DFT results

crystal, system, method, remark, ground-state IAO charge of C [e]
nitrided SiO2 on the 4H-SiC{0001} faces, C atom (bonded to 4 Si at 1.87 to 1.91 Å; 4.9 Å from the defect's centre; 3.8 Å into the 4H-SiC from the interface at the Si face (0001) of 4H-SiC) at interstitial H (charge -1; 7.1 Å into the 4H-SiC from the interface at the C face (000-1) of 4H-SiC) in a stack, DFT-HSE06, one small model of the interface, -1.06